Calculated properties

Calculations on a neutral Sr vacancy defect (VSr) in Sr2AuCu3Sn4 intermetallic [P-4m2] (periodic cell with 30 atoms) with optPBE-vdW yield a density of states N(E) averaged over approximately EF ± 0.4 eV of 0.447 states/eV per atom.

With HSE06, we obtain for a (100) slab of yttrium manganese iron germanide YMnFeGe2 (thickness ≈ 8 Å) (remark: doubtful) a workfunction of 4.1 eV.

Calculations on Li2CdGeS4 [Pmn21] with PBEsol yield an E_form of -0.9 eV atom⁻¹.

With rev-vdW-DF2, we obtain for Zr at the Y position (ZrY) in yttrium scandium boride YScB4 [P6/mmm] (1 in every 9 substituted) a density of states N(E) averaged over approximately EF ± 0.4 eV of 0.309 states/eV per atom.

Calculations on a neutral Al-on-Zr antisite in Zr2Al2Si2C5 [R-3m] (33-atom cell) with r²SCAN yield a mean outward NN displacement Δr around the defect of -0.036 angstrom and a largest displacement of a host atom of 0.068 angstrom.

With r²SCAN, we obtain for the (10-11) surface of ZrCr6Ge6 [P6/mmm] (3.8 Å film) a workfunction of 4.7 eV.

With r²SCAN, we obtain for a neutral H interstitial (H_i) in Mg3Y2Si3N8 [Pm] (32-atom supercell, referenced to the pure elements) an E_f of 0.7 eV.

With PBEsol, we obtain for LaTiSb2 [P4/nmm] a density of states N(E) averaged over approximately EF ± 0.4 eV of 0.750 states/eV per atom.